the aqueous equilibrium [Hf(OH)4(H2O)2] + HF ⇌ [HfF(OH)3(H2O)2] + H2O was studied in ωB97M-V/SMD//B3LYP-D4 with no outer waters (remark: not checked against measurements, and ωB97M-V/SMD's mean absolute error on binding constants is 8.1 log units), where its log10 of the equilibrium constant at 25 °C equals 12.3 and its standard Gibbs energy of reaction at 25 °C equals -70.0 kJ/mol. Within HSE, the Zr_Ta defect in tantalum(V) nitride (Ta3N5) (Cmcm, no. 63) (on the 4c site with 6 N neighbours at a mean 2.08 Å) is found to have a highest stable charge of 3 e and a lowest stable charge of -1 e. Within ωB97M-V/SMD//B3LYP-D4, the aqueous cleavage of the Si-C bond of Si(OH)3-C≡CH (a cluster model of a low-k film, as made or after a plasma) by F⁻ (3 further explicit waters, etchant at 1 mol/L, associative path) (remark: this method missed its lab check) is found to have an electronic energy of the reactant complex relative to the separated reactants of -64.7 kJ/mol, an electronic energy of the first transition state relative to the separated reactants (Si-F forms) of -49.8 kJ/mol, an electronic energy of the first intermediate relative to the separated reactants (adduct) of -67.0 kJ/mol, an electronic energy of the second transition state relative to the separated reactants (Si-C breaks) of -25.9 kJ/mol, an electronic energy of the second intermediate relative to the separated reactants (with the bond broken and a new group on the center) of -41.1 kJ/mol and an electronic energy of the third transition state relative to the separated reactants (2 H transfers) of -27.3 kJ/mol. the gas-phase dissociation CoH(CO) → Co(CO) + H was studied in CCSD(T)//ωB97X-D3(BJ) (remark: not checked against measurements), where its bond dissociation energy at 0 K equals 2.96 eV. Within r2SCAN+rVV10, a polar Pca2_1 Hf0.5Zr0.5O2(001) slab between the (110) faces of two nickel electrodes shorted together (8 cation planes thick, ordered alloy, fcc Ni strained to fit the film, abrupt single-domain model, polarization counted from cubic fluorite, planes counted from the interface that the polarization points away from) (remark: not checked against measurements) is found to have a mean cation Bader charge in cation plane 7 of 2.67 e and a mean cation Bader charge in cation plane 8 of 2.42 e. Within transition-state theory on ωB97M-V//PBE0-D3(BJ), the gas-phase reaction Sn(iPr)(NMe2)3 + H2O → Sn(iPr)(NMe2)2(OH) + HNMe2 (remark: not checked against measurements; the reactants first form a complex; the barrier from the reactants' complex may be much higher) is found to have a log10 of the rate per molecule in s⁻¹ under 100 Pa of the co-reactant (200 °C) of 1.7, a log10 of the rate per molecule in s⁻¹ under 100 Pa of the co-reactant (300 °C) of 1.9 and a log10 of the rate per molecule in s⁻¹ under 100 Pa of the co-reactant (400 °C) of 2.0. a free-standing (0001) film of 3 cation layers cut from wurtzite (P63mc) GaN (2×2 cell, with 3 × (F⁻ added on the positive face and H⁺ added on the negative face) per 35 Å² cell) was studied in LDA on r2SCAN+rVV10 geometries (remark: not checked against measurements), where its surface energy (mean of both faces, relative to the crystal and free HF at 0 K) equals 0.1 J/m2 and its energy relative to the bulk wurtzite (P63mc) phase and free HF at 0 K equals 44.5 meV per cation. Within BEEF-vdW on rescaled rev-vdW-DF2 geometries, interstitial oxygen just below the copper (111) surface (the most weakly bound atom of an adsorbed layer of 5.9 O atoms/nm² (3 per cell), with the others left on the surface, most stable site 2.15 to 4.3 Å deep) (remark: the same calculation in rev-vdW-DF2 missed its lab check on pure metals; metastable, as a structure with another adatom moved lies lower) is found to have an energy relative to O on the surface of 1.44 eV.